First-principles data

The reaction Nb-O + NH3 → Nb-NH2 + H-O of one molecule with one Nb-O bond in Nb₂O₅ in non-crystalline form (in the reactant complex for cleavage of one typical Nb–O bond (length 2.05 Å, Nb–O–Nb angle 110°, Nb center bound to 7 O, departing O to 2 Nb)) was studied in r2SCAN+rVV10 (remark: a learned potential made the glass; other bonds change too), where its Nb–O distance (attacked atom to leaving atom) equals 2.06 Å, its Nb(attacked)–N(molecule) distance equals 4.60 Å, its separation of the migrating hydrogen from the molecule-derived nitrogen equals 1.02 Å and its distance between the leaving O and the transferred H equals 5.06 Å.